DFT results

Task: estimate the HSE06 result for La2Ag5PtAl4 (Cmmm).
Answer: average DOS within approximately ±0.4 eV of the Fermi level 0.449 states/eV per atom, highest zone-center phonon frequency of the computed cell 298.4 cm⁻¹ and LaAg3Al2–LaPt3Al2 mixing energy (P6/mmm endmembers as reference) 11.97 meV atom⁻¹

Task: estimate the PBEsol result for Y10PN (P2/m) (+3% (001) biaxial strain).
Answer: average DOS within approximately ±0.4 eV of the Fermi level 1.306 states/eV per atom, energy difference ΔE with respect to the unstrained lattice 17.41 meV atom⁻¹ and avg. in-plane stress (+ = tension) 3.137 GPa

Q: What does HSE06 give for Ta4NiIr7 (C2/m) (+2% (001) biaxial strain)?
A: The average DOS within approximately ±0.4 eV of the Fermi level is 0.362 states/eV per atom, the energy difference ΔE with respect to the unstrained lattice is 18.63 meV atom⁻¹ and the avg. in-plane stress (+ = tension) is 9.749 GPa.

Q: What does rev-vdW-DF2 give for YbCo2Ge2 (I4/mmm)?
A: The average DOS within approximately ±0.4 eV of the Fermi level is 0.558 states/eV per atom.

Task: estimate the rev-vdW-DF2 result for Sc5FeS6 (P-31m) (remark: not the ground state).
Answer: average DOS within approximately ±0.4 eV of the Fermi level 0.568 states/eV per atom, spin polarisation near the Fermi level -26.79 % and highest spin magnetic moment among all atomic sites 2.368 μ_B

Q: What does PBEsol give for Zr2CrZn3 (R-3m)?
A: The average DOS within approximately ±0.4 eV of the Fermi level is 0.963 states/eV per atom, the Hill-averaged shear modulus GH is 57.42 GPa, the E_Hill is 147.1 GPa, the elastic modulus C11 is 172.3 GPa, the elastic modulus C12 is 81.29 GPa and the elastic modulus C13 is 73.91 GPa.

Task: estimate the AM05 result for MgCdSc8Zr2 (I4/mmm) (+0.8% biaxial strain in the (110) plane).
Answer: average DOS within approximately ±0.4 eV of the Fermi level 1.476 states/eV per atom

Q: What does optB88-vdW give for anti-rutile Ti2N?
A: The average DOS within approximately ±0.4 eV of the Fermi level is 0.540 states/eV per atom.

Q: What does r²SCAN give for MnIn12 (Im-3)?
A: The average DOS within approximately ±0.4 eV of the Fermi level is 0.451 states/eV per atom, the spin polarisation near the Fermi level is -10.15 % and the highest spin magnetic moment among all atomic sites is 4.251 μ_B.

Task: estimate the PBEsol result for ordered WTiGe1.5Si2.5 (P4mm).
Answer: average DOS within approximately ±0.4 eV of the Fermi level 0.345 states/eV per atom, Hill-averaged shear modulus GH 136.1 GPa, E_Hill 323.9 GPa, elastic modulus C11 389.9 GPa, elastic modulus C12 30.98 GPa and elastic modulus C13 93.00 GPa

Q: What does HSE06 give for La3SbBiAs (C2/c) (pressure: 2 GPa)?
A: The average DOS within approximately ±0.4 eV of the Fermi level is 0.105 states/eV per atom.

Task: estimate the PBEsol result for LuSc4 (I4/mmm).
Answer: average DOS within approximately ±0.4 eV of the Fermi level 1.721 states/eV per atom, Hill-averaged shear modulus GH 26.18 GPa, E_Hill 67.33 GPa, elastic modulus C11 94.95 GPa, elastic modulus C12 19.83 GPa and elastic modulus C13 42.59 GPa

Task: estimate the TM result for Nb10CrRe (I4/mmm).
Answer: average DOS within approximately ±0.4 eV of the Fermi level 1.123 states/eV per atom

Task: estimate the OFR2 result for MgCuPtZn3 (Amm2).
Answer: average DOS within approximately ±0.4 eV of the Fermi level 0.354 states/eV per atom

Task: estimate the HSEsol result for Ir5Ag (P4/mmm).
Answer: average DOS within approximately ±0.4 eV of the Fermi level 0.647 states/eV per atom

Q: What does PBEsol give for Hf6Nb2WIn3 (Cmmm)?
A: The average DOS within approximately ±0.4 eV of the Fermi level is 0.808 states/eV per atom, the Hill-averaged shear modulus GH is 57.86 GPa, the E_Hill is 150.4 GPa, the ν_VRH is 0.299, the longitudinal sound velocity vl (polycrystalline) is 4.047 km s⁻¹ and the transverse acoustic velocity vT in polycrystalline form is 2.165 km s⁻¹.